## SiO2 on Si0.75Ge0.25(110) strained to Si, Si atom (bonded to 4 O at 1.57 to 1.74 Å; 2.3 Å from the defect's centre; 2.3 Å into the amorphous SiO2 from the interface) at interstitial H (charge +1; 1.2 Å into the amorphous SiO2 from the interface) in a stack
r2SCAN ΔSCF on HSE06 geometries results
remark: atoms' shifts narrowly missed their lab check; one small model of the interface; the frozen core made Si's shifts 12% too large in test molecules; includes this model's interface dipole
ΔBE(Si 2p) vs. the interior average of defect-free Si0.75Ge0.25: 4.88 eV

## interface model of orthorhombic Hf0.5Zr0.5O2(100) on a-SiO2, Si atom (bonded to 4 O at 1.57 to 1.68 Å; 2.8 Å from the defect's centre; 1.0 Å into the amorphous SiO2 from the interface) at an O vacancy with added F (charge +1; 0.4 Å into the orthorhombic Hf0.5Zr0.5O2 from the interface) in a stack
HSE06 ΔSCF results
remark: atoms' shifts narrowly missed their lab check; one small model of the interface; the alloy is an ordered stand-in; the frozen core made Si's shifts 12% too large in test molecules
Si 2p BE shift vs. the same atom without the defect: 0.55 eV